Calculated properties

[PBE] GeZrO4 in Pc, no. 7 (remark: doubtful): hole effective mass (harmonic mean over directions) = 3.193 m_e
[PBE] rock-salt AgCl in Fm-3m: hole effective mass (harmonic mean over directions) = 0.708 m_e
[LDA] LiScS2 in P-6m2: hole effective mass (harmonic mean over directions) = 0.712 m_e
[rev-vdW-DF2] SnGeSeS in Pm, no. 6, 2:2 superlattice: hole effective mass (harmonic mean over directions) = 0.371 m_e
[r2SCAN] CuAu-ordered GaAlN2, 1:1 superlattice: hole effective mass (harmonic mean over directions) = 0.536 m_e
[r2SCAN] ZrHfLaCsO6 in Cm, no. 8, 1:1 superlattice: hole effective mass (harmonic mean over directions) = 1.434 m_e
[LDA] SiC in P-6m2, no. 187 (remark: doubtful): hole effective mass (harmonic mean over directions) = 0.685 m_e [experimental value: SiC (alpha, wurtzite, P63mc): hole mass 1 m_e (300 K)]
[revPBE] Rb2NaAuO in P4/mmm (remark: doubtful): hole effective mass (harmonic mean over directions) = 1.418 m_e